Calculated properties

Crystal  Space group  Case  Functional  Work function Φ [eV]
magnesium ruthenium germanide (MgRuGe)  Pnma  (101) surface plane  r2SCAN+rVV10  3.91